DFT results

[SevenNet-l3i5 (machine-learned potential)] orthorhombic CaHf2O6Pb [Imm2, No. 44]: formation energy = -2.97 eV atom⁻¹
[MS0] monoclinic Cl2HfI4Rb2 [C2/m, No. 12]: formation energy = -1.63 eV atom⁻¹
[PET-MAD-S 1.6 (machine-learned potential)] trigonal AlAsGa2Sb2 [P3m1, No. 156]: formation energy = -0.29 eV atom⁻¹
[r2SCAN+D4] tetragonal AlCuS4Zn2 [I-4, No. 82]: formation energy = -1.03 eV atom⁻¹
[DFT-HSE06] VAuGa2 [P4/mmm]: formation energy = -0.18 eV atom⁻¹
[DFT-r2SCAN] monoclinic PSbSnZn [Cc, No. 9]: formation energy = -0.16 eV atom⁻¹
[DFT-PBEsol] orthorhombic Co2Cr [Immm, No. 71]: formation energy = 0.03 eV atom⁻¹
[PET-MAD-S 1.6 (machine-learned potential)] SrCaF4 [Cmmm]: formation energy = -4.15 eV atom⁻¹